Calculated properties

With r²SCAN+rVV10, we obtain for Na2B3N3Se in P321, no. 150 a cell volume per atom of 15 Å3/atom.
Calculations on Fe2PdCuSb2 in P4mm, no. 99 with DFT-r2SCAN yield a cell volume per atom of 17 Å3/atom.
Calculations on LaRhSi in P4/nmm, no. 129 with r²SCAN+rVV10 yield a cell volume per atom of 21 Å3/atom.
With DFT-PBEsol, we obtain for Co4Zn5Ge3 in P4mm a cell volume per atom of 13 Å3/atom.